Computed values

finite-field PBEsol predicts that those unreacted O-H bonds that were held in place (3 per cell) around the step O-SiMe3* + Sn(NMe2)4 → O-Sn(NMe2)3* + SiMe3(NMe2) (earlier: SiMe3(NMe2) binds at O-H and loses NMe2 as HNMe2) on SiO2(101) (α-cristobalite, 4.9 single silanols/nm²) (supercell cross-section 1.6 nm²) (remark: not checked against measurements; the product may have lower forms; each bond is taken as a local mode) has a total IR intensity of their stretching modes after the reaction step (electric field normal to the surface) of 9 km/mol. finite-field PBEsol predicts that those unreacted O-H bonds that were held in place (4 per cell) around the step O-H* + GaEt3 → O-GaEt2* + C2H6 on hydroxyl-terminated monoclinic HfO2(-111) with 2.3 terminal and 2.3 bridged OH per nm² (supercell cross-section 1.3 nm²) (remark: not checked against measurements; each bond is taken as a local mode) has a pre-reaction IR intensity summed over their stretching modes, with the field perpendicular to the surface of 104 km/mol. finite-field PBEsol predicts that those unreacted O-H bonds that were held in place (16 per cell) around the step O-H* + RuCp2 → O-Ru(C5H5)* + CpH on hydroxylated α-Al2O3(0001) surface with 15.3 bridging OH groups per nm² (supercell cross-section 1.4 nm²) (remark: not checked against measurements; the product may have lower forms; each bond is taken as a local mode) has a total IR intensity of their stretching modes after the reaction step (electric field normal to the surface) of 85 km/mol. finite-field PBEsol predicts that those unreacted Si-H bonds that were held in place (4 per cell) around the step Si-H* + SiMe3(NMe2) → Si-SiMe3* + HNMe2 on Si(111), with one H on each top Si atom (1.2 nm² cell) (remark: not checked against measurements; each bond is taken as a local mode) has a pre-reaction IR intensity summed over their stretching modes, with the field perpendicular to the surface of 46 km/mol.